Q: What does r2SCAN+rVV10 give for CsH11Mg5 (P21, #4)?
A: The magnetic moment is 0.00 μB/atom.

Task: estimate the DFT (r2SCAN) result for CsN3OZr3 (Pmn21, #31).
Answer: magnetic moment 0.00 μB/atom

Task: estimate the DFT (r2SCAN) result for Al3Pt (Cmcm, #63).
Answer: magnetic moment 0.00 μB/atom

Q: What does DFT (r2SCAN) give for Gd3H2N3OSi (Cmc21, #36) (remark: the magnetic order is undecided)?
A: The magnetic moment is 0.70 μB/atom.

Task: estimate the DFT (r2SCAN) result for Li15MnNO7 (Pm, #6).
Answer: magnetic moment 0.00 μB/atom

Task: estimate the r2SCAN+rVV10 result for potassium cuprate(III) (Cmcm, #63).
Answer: magnetic moment 0.00 μB/atom

Task: estimate the DFT (r2SCAN) result for CoFe3Si4 (R3, #146).
Answer: magnetic moment 0.40 μB/atom

Task: estimate the DFT (r2SCAN) result for C7Cd3V14 (R3m, #160).
Answer: magnetic moment 0.00 μB/atom

Q: What does r2SCAN+rVV10 give for Bi8Li6O24 (P-1, #2)?
A: The magnetic moment is 0.00 μB/atom.

Q: What does r2SCAN+rVV10 give for Sr3GaSb3 (P21/c)?
A: The magnetic moment is 0.00 μB/atom.

Q: What does DFT (r2SCAN) give for Ti4Ta3GaAlC6 (P2/m)?
A: The magnetic moment is 0.00 μB/atom.

Task: estimate the DFT (r2SCAN) result for Zr6GeSb (P-4).
Answer: magnetic moment 0.00 μB/atom

Task: estimate the DFT (r2SCAN) result for LiZrPtIn (F-43m).
Answer: magnetic moment 0.00 μB/atom

Q: What does r2SCAN+rVV10 give for HgSe (P1)?
A: The magnetic moment is 0.00 μB/atom.

Task: estimate the DFT (r2SCAN) result for MgNiIr5CdB2 (P2/m).
Answer: magnetic moment 0.00 μB/atom

Task: estimate the DFT (r2SCAN) result for Ir2KO4 (Pmmn, #59) (remark: the magnetic order is undecided).
Answer: magnetic moment 0.07 μB/atom

Q: What does DFT (r2SCAN) give for ordered Mg0.5Hg0.5S (I-42d, #122)?
A: The magnetic moment is 0.00 μB/atom.

Task: estimate the DFT (r2SCAN) result for Cd2Zn3O5 (Pna21).
Answer: magnetic moment 0.00 μB/atom

Task: estimate the r2SCAN+U result for Ca4V2O9 (P-1).
Answer: magnetic moment 0.00 μB/atom

Q: What does DFT (r2SCAN) give for Ni2B (Cmce)?
A: The magnetic moment is 0.00 μB/atom.

Q: What does hybrid DFT (HSE06) give for ordered Sn0.5Ge0.5O2 (Cmmm, #65)?
A: The magnetic moment is 0.00 μB/atom.

Task: estimate the DFT (r2SCAN) result for Al3In4MgN12SbSnZn2 (P1, #1).
Answer: magnetic moment 0.00 μB/atom

Q: What does hybrid DFT (HSE06) give for AlO3Rh (R3c, #161)?
A: The magnetic moment is 0.00 μB/atom.

Q: What does DFT (r2SCAN) give for Hf2O12PbSc4 (P-1, #2)?
A: The magnetic moment is 0.00 μB/atom.